With PET-MAD-S 1.6 (machine-learned potential), we obtain for a neutral Va_Mo center (next to 8 V) in V4Mo3 (R-3m) (28-atom cell, V-rich growth conditions) a defect formation energy of 2.9 eV.
Calculations on a neutral Vac_Zn center (site 4 of 5) in MgZn7SSe7 (Cm) (32-atom cell, μi = μi(pure element)) with SevenNet-0 (machine-learned potential) yield a defect formation energy of 2.6 eV.
Calculations on a neutral Si vacancy in RhPtSi (F-43m) (48-atom cell, from the pure elements) with LDA yield a defect formation energy of 5.1 eV.
Calculations on a neutral Vac_Ba center in Ba4P2S (I4_1/amd) (28-atom cell, μi = μi(pure element)) with r2SCAN+D3(BJ) yield a defect formation energy of 4.8 eV.
With r2SCAN+SOC, we obtain for a neutral Vac_Ti center in TiW3 (Fm-3m) (32-atom cell, W-rich growth conditions) a defect formation energy of 3.6 eV.
Calculations on a neutral O_i center in HfNbTi2O8 (C222) (36-atom cell, μi = μi(pure element)) with MACE-MPA-0 (machine-learned potential) yield a defect formation energy of -2.1 eV.
Calculations on a neutral S-on-Pt antisite (site 2 of 2) in TiSnPt2S8 (P2/m) (24-atom cell, from the pure elements) with SCAN+rVV10 (remark: doubtful: it includes the strain energy of another functional's geometry) yield a defect formation energy of 3.1 eV.
With SevenNet-0+D3(BJ) (machine-learned potential), we obtain for a neutral Va_Al center in VAl2Cl8 (C2/c) (44-atom cell, μi = μi(pure element)) a defect formation energy of 2.8 eV.
With WC, we obtain for a neutral O vacancy (site 2 of 3) in MgSO4 (Pmn21) (24-atom cell, from the pure elements) (remark: doubtful: it includes the strain energy of another functional's geometry) a defect formation energy of 2.7 eV.
With PET-OMat-S (machine-learned potential), we obtain for a neutral Ti_La center in LaTi2Rh2 (I4/mmm) (25-atom cell, μi = μi(pure element)) a defect formation energy of 2.0 eV.
With HSE06, we obtain for a neutral Sc-on-Pt antisite (site 1 of 3) in La2ScPt4Al3 (P-4m2) (30-atom cell, from the pure elements) (remark: doubtful: it includes the strain energy of another functional's geometry) a defect formation energy of 2.2 eV.
With r2SCAN+rVV10, we obtain for a neutral Vac_Ni center (site 1 of 3) in RhNi3Ge4 (Pm) (32-atom cell, μi = μi(pure element)) a defect formation energy of 1.5 eV.
Calculations on a neutral Pt-on-Al antisite (next to 6 Al, 4 Cu and 2 Pt) in Pt3Cu2Al3 (P4mm) (32-atom cell, from the pure elements) with BEEF-vdW (remark: doubtful: it includes the strain energy of another functional's geometry) yield a defect formation energy of -0.9 eV.
Calculations on a neutral Vac_O center (site 1 of 2) in CdO (Pmmn) (24-atom cell, Cd-rich growth conditions) with PBEsol yield a defect formation energy of 0.5 eV.
With r2SCAN, we obtain for a neutral O_i center in Ta4CuGa (P4/mcc) (24-atom cell, μi = μi(pure element)) a defect formation energy of -2.9 eV.
With TPSS, we obtain for a neutral O_i center in BaLaPd2As2 (P-3m1) (24-atom cell, μi = μi(pure element)) (remark: doubtful: it includes the strain energy of another functional's geometry) a defect formation energy of -2.5 eV.